Task: estimate the DFT (r2SCAN) result for monoclinic MgCaSi (P2<sub>1</sub>/m).
Answer: elastic constant (C46) 0.7 GPa